First-principles data

| Crystal | Case | Method | Remark | ΔE_f w.r.t. 0.375 SrTiO3 + 0.625 SrSnO3 (both perovskite) [meV per formula unit] |
|---|---|---|---|---|
| perovskite-type SrTiO3 in which tin replaces 5 of the titanium atoms in 8 formula units | one quasi-random cell, stress-free | DFT-LDA | not checked against measurements | 37.1 |